First-principles data

cubic Nb3AsN (Pm-3m) by MACE-MPA-0 (machine-learned potential) → longitudinal speed of sound in a polycrystal 6.171 km/s, transverse speed of sound in a polycrystal 2.055 km/s, elastic Debye temperature 280.1 K